DFT results

W(110)–amorphous SiO$_2$–W(110) junction with O added at an areal density of 1.8 nm⁻², O atom (bonded to 1 Si at 1.60 Å and 1 Al at 1.72 Å with an angle of 123°; bonded to the added Al; 4.2 Å into the amorphous SiO2 from the electrode's outer plane) at Al on Si's site (3.0 Å into the amorphous SiO2 from the electrode's outer plane) in a stack | PBEsol ΔSCF on r2SCAN geometries (remark: atoms' shifts narrowly missed their lab check; one small model of the interface; the stack has a lower, rebuilt form; includes a wider rearrangement of the stack; the shift's zero is unsure by a few tenths of an eV) | ΔBE(O 1s) vs. the defect-free a-SiO$_2$ average at 3–5.5 Å from the metal: -1.23 eV | initial-state binding-energy shift ΔE$_{init}$ of O 1s w.r.t. the site average in pristine a-SiO$_2$ at a distance of 3 to 5.5 Å from the metal: -1.13 eV | core-hole screening contribution to the O 1s binding energy shift, referenced to the average over sites 3–5.5 Å from the metal in defect-free a-SiO$_2$: -0.10 eV
amorphous HfO$_2$/amorphous InGaZn$_4$O$_7$ heterostructure, O atom (bonded to 3 Hf at 2.00 to 2.77 Å and 1 Zn at 2.07 Å; 2.3 Å from the defect's centre; 3.6 Å into the amorphous HfO2 from the interface) at an O vacancy (charge 0; 3.1 Å into the amorphous HfO2 from the interface) in a stack | r2SCAN ΔSCF on HSE06 geometries (remark: atoms' shifts narrowly missed their lab check; one small model of the interface; includes a wider rearrangement of the stack) | O 1s core-level shift relative to the same atom in the defect-free structure: -0.44 eV
bare, unpassivated (001) surface of the C54 polymorph of TiSi$_2$, O atom (bonded to C and Si, and to Ti of the surface; one of 2 alike) of intact adsorbed Si(OEt)4, θ = 0.64 nm⁻² | r2SCAN ΔSCF on r2SCAN+rVV10 geometries (remark: not checked against measurements; the thin slab distorts; the surface is metastable, as it has a lower form) | core-level O 1s binding-energy shift (relative to O bonded to C and Si in gaseous Si(OEt)4, after adding the adsorbate-free surface's work function): -2.06 eV | initial-state part of the O 1s shift (relative to O bonded to C and Si in gaseous Si(OEt)4, after adding the adsorbate-free surface's work function): 0.72 eV | final-state (screening) part of the O 1s shift (relative to O bonded to C and Si in gaseous Si(OEt)4, after adding the adsorbate-free surface's work function): -2.78 eV
pristine p(2×2)-reconstructed Ge(100) with buckled dimers, O atom (in MoO2; bonded to Mo, and to Ge of the surface) of the adsorbed product of the step MoO2Cl* → MoO2* + Cl* (earlier: MoO2Cl2 dissociates at its bond to Cl), θ = 0.78 nm⁻² | r2SCAN ΔSCF on r2SCAN+rVV10 geometries (remark: not checked against measurements; the product may have lower forms) | E$_B$(O 1s) − E$_B$(O 1s, O bonded to Mo in MoO$_2$Cl$_2$ gas): -3.62 eV | initial-state component of the O 1s binding energy shift with respect to O bound to Mo in gaseous MoO$_2$Cl$_2$: -1.31 eV | O 1s BE shift due to final-state effects, referenced to O bound to Mo in MoO$_2$Cl$_2$ vapor: -2.31 eV
uncovered (111) face of In$_2$O$_3$ in its bixbyite form, O atom (in HO2; bonded to O, and to 2 In of the surface) of reacted H2O2 (split into HO2 (on In) and H (on O)), θ = 0.56 nm⁻² | HSE06 ΔSCF on r2SCAN+rVV10 geometries (remark: not checked against measurements; other products may be lower; less sure, as electrons probably drifted into a level that the hole pulls down) | ΔBE(O 1s) vs. O bonded to H and O in H$_2$O$_2$(g): -3.46 eV
amorphous Al2O3 between TiN(001) electrodes with 5.2 more O per nm², added O atom (bonded to 6 Ti at 2.17 to 2.21 Å; 4.3 Å into the electrode from the electrode's outer plane) at O on N's site (4.3 Å into the electrode from the electrode's outer plane) in a stack | r2SCAN ΔSCF (remark: atoms' shifts narrowly missed their lab check; one small model of the interface; the stack has a lower, rebuilt form; the shift's zero is unsure by a few tenths of an eV; includes this model's interface dipole) | ΔBE(O 1s) vs. the defect-free a-Al$_2$O$_3$ average at 3–5.5 Å from the metal: 0.81 eV
SiO$_2$/Si$_{0.75}$Ge$_{0.25}$(001) strained to Si, O atom (bonded to 2 Si at 1.62 Å with an angle of 148°; 2.4 Å from the defect's centre; 5.5 Å into the amorphous SiO2 from the other interface) at an O vacancy (charge 0; 4.5 Å into the amorphous SiO2 from the interface) in a stack | HSE06 ΔSCF (remark: atoms' shifts narrowly missed their lab check; one small model of the interface; the alloy is an ordered stand-in) | O 1s binding energy shift relative to the average inside the defect-free amorphous SiO$_2$: -0.21 eV
bare Ta(110), O atom (bonded to C, and to 3 Ta of the surface) of intact adsorbed acetylacetone (enol), coverage 0.81 per nm² | PBEsol ΔSCF on r2SCAN+rVV10 geometries (remark: not checked against measurements) | core-level O 1s binding-energy shift (relative to O bonded to C in gaseous Hacac, after adding the adsorbate-free surface's work function): -0.28 eV
amorphous InGaZnO4, O atom (neighbours Ga at 1.85 Å (which has 4 O), In at 2.12 Å (5 O), In at 2.14 Å (5 O); 3.62 Å from the defect) at an O vacancy with one H 2.4 Å away (charge -1; as H on metal; the missing O was bonded to 3 In and 1 Ga; the metals nearest to the vacant site are Ga at 1.4 Å, In at 1.9 Å, In at 2.1 Å, In at 2.5 Å and Ga at 3.4 Å) | LAK ΔSCF on r2SCAN geometries (remark: not checked against measurements; a learned potential made the glass; it may ionize in a larger cell; metals trap two of the electrons, and in HSE06 such forms are almost never as stable as charge +1; without the cell's charged background, about 0.2 eV higher per unit of positive charge) | O 1s chemical shift in binding energy, referenced to the average of all O sites in the defect-free film: -0.16 eV
β-Si$_3$N$_4$(0001) termination carrying 6.0 NH$_2$ + 6.0 NH per nm², O atom (in a molecule with no bond to the surface; bonded to C and Si; one of 3 alike) of intact adsorbed Si(nPr)(OMe)3, θ = 0.67 nm⁻² | r2SCAN ΔSCF on r2SCAN+rVV10 geometries (remark: not checked against measurements) | core-level O 1s binding-energy shift (relative to O bonded to C and Si in gaseous Si(nPr)(OMe)3): -0.39 eV | initial-state part of the O 1s shift (relative to O bonded to C and Si in gaseous Si(nPr)(OMe)3): 0.34 eV | final-state (screening) part of the O 1s shift (relative to O bonded to C and Si in gaseous Si(nPr)(OMe)3): -0.73 eV
non-crystalline In–Ga–Zn oxide with [In]:[Ga]:[Zn] = 3:2:1, O atom (of a hydroxyl; neighbours Zn at 1.93 Å (which has 4 O), Zn at 1.94 Å (4 O); H at 0.983 Å; 0.98 Å from the defect) at interstitial H (charge +1; as a hydroxyl; nearest metals Zn at 2.4 Å, Ga at 2.5 Å, Zn at 2.5 Å, In at 2.9 Å and In at 3.1 Å) | HSE06 ΔSCF on r2SCAN geometries (remark: a learned potential made the glass; without the cell's charged background, about 0.2 eV higher per unit of positive charge) | O 1s chemical shift in binding energy, referenced to the average of all O sites in the defect-free film: 0.73 eV
W(110)–amorphous Al$_2$O$_3$–W(110) junction with O added at an areal density of 6.2 nm⁻², O atom (bonded to 3 Al at 1.73 to 1.82 Å; 2.8 Å from the defect's centre; 3.3 Å into the amorphous Al2O3 from the electrode's outer plane) at N on O's site (1.2 Å outside the electrode's outer plane) in a stack | r2SCAN ΔSCF (remark: atoms' shifts narrowly missed their lab check; one small model of the interface; the stack has a lower, rebuilt form) | O 1s core-level shift relative to the same atom in the defect-free structure: -0.20 eV
amorphous In-Ga oxide (In:Ga = 1:2), O atom (of a hydroxyl; neighbours Ga at 1.95 Å (which has 5 O), Ga at 2.06 Å (5 O), In at 2.39 Å (6 O); H at 0.973 Å; 0.97 Å from the defect) at interstitial H (charge +1; as a hydroxyl; nearest metals Ga at 2.3 Å, Ga at 2.4 Å, In at 2.8 Å, Ga at 3.0 Å and Ga at 3.0 Å) | LAK ΔSCF on r2SCAN geometries (remark: a learned potential made the glass; without the cell's charged background, about 0.2 eV higher per unit of positive charge) | O 1s chemical shift in binding energy, referenced to the average of all O sites in the defect-free film: 1.77 eV
amorphous Al$_2$O$_3$ with a surface OH density of 7.2 nm⁻², O atom (bonded to H and P; donating an H bond to O) of intact adsorbed BuPO3H2, θ = 0.45 nm⁻² | PBEsol ΔSCF on r2SCAN+rVV10 geometries (remark: not checked against measurements; one small patch, and a learned potential made the glass; the surface is metastable, as it has a lower form) | core-level O 1s binding-energy shift (relative to O bonded to H and P in gaseous BuPO3H2): -1.50 eV
non-crystalline In–Ga–Zn oxide with [In]:[Ga]:[Zn] = 1:3:6, O atom (neighbours Ga at 1.82 Å (which has 4 O), Ga at 1.84 Å (4 O), Zn at 1.97 Å (4 O)), melt-quench model no. 6, without defects | LAK ΔSCF on r2SCAN geometries (remark: not checked against measurements; a learned potential made the glass) | O 1s chemical shift in binding energy, referenced to the average of all O sites in the defect-free film: 0.71 eV
amorphous gallium-zinc oxide (5:1 Ga:Zn), O atom (neighbours Ga at 1.84 Å (which has 4 O), Ga at 1.89 Å (4 O), Ga at 1.96 Å (4 O); 1.68 Å from the defect) at an O vacancy holding two H (charge 0; as two H on metals; the missing O was bonded to 3 Ga; nearest metals Ga at 1.7 Å, Ga at 1.9 Å, Ga at 2.0 Å, Ga at 3.2 Å and Zn at 3.2 Å) | r2SCAN ΔSCF (remark: not checked against measurements; a learned potential made the glass; includes a lasting rearrangement of the glass) | O 1s chemical shift in binding energy, referenced to the average of all O sites in the defect-free film: 1.02 eV
amorphous In-Ga oxide (In:Ga = 3:1), O atom (neighbours Ga at 1.86 Å (which has 5 O), In at 2.19 Å (6 O), In at 2.23 Å (4 O), In at 2.24 Å (6 O); 3.26 Å from the defect) at an O vacancy holding one H (charge -1; as H on metal; the missing O was bonded to 4 In; nearest metals In at 2.0 Å, In at 2.3 Å, In at 2.3 Å, In at 2.3 Å and In at 3.6 Å) | r2SCAN ΔSCF (remark: not checked against measurements; a learned potential made the glass; it may ionize in a larger cell; metals trap two of the electrons, and in HSE06 such forms are almost never as stable as charge +1; without the cell's charged background, about 0.2 eV higher per unit of positive charge) | O 1s chemical shift in binding energy, referenced to the average of all O sites in the defect-free film: -0.60 eV
m-ZrO$_2$, yttrium–carbon defect pair (Y$_{Zr}$–C$_{O}$), charge +3, on the O site with 3 Zr at 2.05 to 2.16 Å, atom: O with 1 C at 1.30 Å, 2 Zr at 2.27 to 2.57 Å and 1 Y at 2.29 Å, 1.3 Å from the defect | HSE06 ΔSCF on r2SCAN geometries (remark: such values missed their lab check) | O 1s binding energy shift with respect to the corresponding site in the pristine bulk: 3.77 eV | O 1s binding energy minus its site-averaged value in the defect-free lattice: 3.52 eV
alpha-quartz SiO$_2$, copper–magnesium defect pair (Cu$_{i}$–Mg$_{Si}$), charge -1, atom: O with 1 Si at 1.58 Å, 1 Mg at 1.95 Å and 1 Cu at 1.98 Å, 2.0 Å from the defect | PBEsol ΔSCF on r2SCAN geometries (remark: such values missed their lab check) | O 1s core-level shift relative to the perfect crystal: -2.37 eV
monoclinic HfO$_2$, lutetium–carbon defect pair (Lu$_{Hf}$–C$_{O}$), charge +3, on the O site with 3 Hf at 2.04 to 2.14 Å, atom: O with 3 Hf at 2.13 to 2.25 Å and 1 Lu at 2.21 Å, 2.2 Å from the defect | PBEsol ΔSCF on r2SCAN geometries (remark: such values missed their lab check) | O 1s binding energy shift with respect to the corresponding site in the pristine bulk: 0.79 eV | O 1s binding energy minus its site-averaged value in the defect-free lattice: 1.02 eV
amorphous HfO$_2$ capacitor with TiN(001) electrodes, O atom (bonded to 3 Hf at 1.99 to 2.31 Å; 2.7 Å from the defect's centre; 4.0 Å into the amorphous HfO2 from the electrode's outer plane) at interstitial O (1.9 Å into the amorphous HfO2 from the electrode's outer plane) in a stack | r2SCAN ΔSCF (remark: atoms' shifts narrowly missed their lab check; one small model of the interface; the stack has a lower, rebuilt form; includes a wider rearrangement of the stack; atoms move off their sites) | O 1s core-level shift relative to the same atom in the defect-free structure: -0.31 eV
hexagonal La$_2$O$_3$ (P$\bar{3}$m1, No. 164), zirconium–yttrium defect pair (Zr$_{La}$–Y$_{La}$), charge +1, on the O site with 4 La at 2.37 to 2.45 Å, atom: O with 1 Zr at 2.18 Å, 1 Y at 2.52 Å and 4 La at 2.67 to 3.23 Å, 2.2 Å from the defect | HSE06 ΔSCF on r2SCAN geometries (remark: such values missed their lab check) | O 1s binding energy shift with respect to the corresponding site in the pristine bulk: 0.52 eV | O 1s binding energy minus its site-averaged value in the defect-free lattice: 0.26 eV
HfO2 on Ge(001), O atom (bonded to 1 Ge at 1.77 Å and 2 Hf at 2.24 to 2.40 Å; 3.7 Å from the defect's centre; 0.8 Å into the amorphous HfO2 from the interface) at a Ge dangling bond (backed by three Ge) with added F (charge 0; at the interface) in a stack | PBEsol ΔSCF on HSE06 geometries (remark: atoms' shifts narrowly missed their lab check; one small model of the interface) | O 1s core-level shift relative to the same atom in the defect-free structure: -0.09 eV | initial-state O 1s binding energy shift relative to the same atom in the defect-free structure: -0.08 eV | final-state contribution to the O 1s core-level shift relative to the same atom without the defect: -0.01 eV
amorphous Ga-Zn oxide (Ga:Zn = 1:5), O atom (neighbours Zn at 1.94 Å (which has 3 O), Zn at 1.96 Å (4 O), Zn at 2.01 Å (4 O), Zn at 2.03 Å (4 O); 2.75 Å from the defect) at an O vacancy holding one H (charge -1; as H on metal; the missing O was bonded to 5 Zn; nearest metals Zn at 2.0 Å, Zn at 2.0 Å, Zn at 2.2 Å, Zn at 2.4 Å and Zn at 2.5 Å) | HSE06 ΔSCF on r2SCAN geometries (remark: not checked against measurements; a learned potential made the glass; it may ionize in a larger cell; metals trap two of the electrons, and in HSE06 such forms are almost never as stable as charge +1; without the cell's charged background, about 0.2 eV higher per unit of positive charge) | O 1s chemical shift in binding energy, referenced to the average of all O sites in the defect-free film: -0.14 eV